- rhombohedral CdGa4Sb4S (R3m, #160): HSE06 energy of formation -0.3 eV/atom
- tetragonal Os4Pd5 (I4/mmm, #139): r2SCAN+rVV10 energy of formation 0.2 eV/atom
- orthorhombic Ni2PtAl3 (Cmmm, #65): r2SCAN+rVV10 energy of formation -0.8 eV/atom
- tetragonal CuIn3Sb2S2 (P-4m2, #115): PET-OMAD-S (machine-learned potential) energy of formation -0.2 eV/atom
- tetragonal Pb2HFBr2 (P-4m2, #115): PBEsol (remark: doubtful: it relaxed to a cell whose proportions differ from the given one's by over 8%) energy of formation -1.0 eV/atom
- monoclinic BaSr2Co3O6 (C2, #5): PBEsol energy of formation -1.7 eV/atom
- Lu3CuSnSe7 (P63): r²SCAN energy of formation -1.4 eV/atom
- cubic ReNiSn (F-43m, #216): LDA (remark: doubtful) energy of formation 0.6 eV/atom
- CuInSbS4 (Imma): r2SCAN+D4 energy of formation -0.5 eV/atom
- tetragonal BaSr2CaMg4Co4Ga8 (I4/mmm, #139): MACE-MPA-0 (machine-learned potential) energy of formation -0.3 eV/atom
- tetragonal AgAu2PSe4 (I-42m, #121): PET-MAD-S 1.6+D3(BJ) (machine-learned potential) energy of formation 0.0 eV/atom
- Cu5InF8 (C2/m): HSE06 energy of formation -1.5 eV/atom
- Sc4CSeS2 (Imma), Imma order with 62% unlike pairs: PET-OMAD-S (machine-learned potential) energy of formation -1.6 eV/atom
- monoclinic Ge2Mg2S3Te (Cm, #8): PBEsol energy of formation -0.7 eV/atom
- CoNi2CuSn4 (P3m1): r2SCAN+rVV10 energy of formation -0.1 eV/atom
- rhombohedral Hf2Ga2C (R-3m, #166): LDA energy of formation -0.6 eV/atom
- orthorhombic YRu2GaC (Cmcm, #63): r²SCAN (remark: doubtful: it includes the strain energy of another functional's geometry) energy of formation -0.5 eV/atom
- monoclinic Ag2VPO6 (C2/m, #12): MS2 (remark: doubtful: it includes the strain energy of another functional's geometry) energy of formation -1.7 eV/atom
- tetragonal UNiGa5 (P4/mmm, #123): PBEsol (remark: not the ground state) energy of formation -0.3 eV/atom
- Hf5Ni3 (P4/mmm): BEEF-vdW energy of formation -0.3 eV/atom
- Y6NbSe12 (R-3): MACE-MPA-0 (machine-learned potential) energy of formation -1.5 eV/atom
- orthorhombic Ni3AuCu2Bi2 (Amm2, #38): PBEsol energy of formation 0.1 eV/atom
- trigonal ZnAg2C2O6 (P-3, #147): rev-vdW-DF2 energy of formation -1.1 eV/atom
- hexagonal TiCrP (P-62m, #189): MACE-MPA-0 (machine-learned potential) energy of formation -1.0 eV/atom
- Ti6CoS2 (P-62m): r²SCAN energy of formation -0.9 eV/atom
- orthorhombic Nb2SnMoSe8 (Pmm2, #25): SCAN (remark: doubtful: it includes the strain energy of another functional's geometry) energy of formation -0.6 eV/atom
- C10H4Cl2N4Te4 (P21/c): LDA (remark: doubtful: it includes the strain energy of another functional's geometry) energy of formation 0.1 eV/atom
- monoclinic LiVS2 (C2/m, #12): PBEsol energy of formation -1.2 eV/atom
- tetragonal Ba2Pd4AuP3 (P-4m2, #115): SevenNet-l3i5 (machine-learned potential) energy of formation -0.7 eV/atom
- monoclinic NiCr2S4 (C2/m, #12): r²SCAN (remark: doubtful: it includes the strain energy of another functional's geometry) energy of formation -0.8 eV/atom
- cubic In4Sn4SbAs3 (P-43m, #215): r²SCAN energy of formation 0.2 eV/atom
- triclinic C10H12N4O5S (P1, #1): MACE-MPA-0+D3(BJ) (machine-learned potential) energy of formation -0.5 eV/atom